First-principles data

DFT-PBEsol run on monoclinic Ga5InN6 (space group #8) finished: average In-site bond length (4 nearest neighbors) = 2.109 Å
DFT-PBEsol run on monoclinic In2PAs (space group #6) finished: average In-site bond length (4 nearest neighbors) = 2.591 Å
DFT-PBE run on InAlN2 (space group Cm) finished: average In-site bond length (4 nearest neighbors) = 2.150 Å
DFT-PBEsol run on monoclinic In3PAsSb (space group #8) finished: average In-site bond length (4 nearest neighbors) = 2.671 Å
rev-vdW-DF2 run on monoclinic InAl3B2N6 (space group #8) finished: average In-site bond length (4 nearest neighbors) = 2.153 Å
DFT-PBEsol run on monoclinic In5P2As3 (space group #8) finished: average In-site bond length (4 nearest neighbors) = 2.601 Å
DFT-PBE run on monoclinic In2AlBN4 (space group #8) finished: average In-site bond length (4 nearest neighbors) = 2.148 Å
DFT-PBE run on monoclinic Mg3In2N4 (space group #15) finished: average In-site bond length (4 nearest neighbors) = 2.225 Å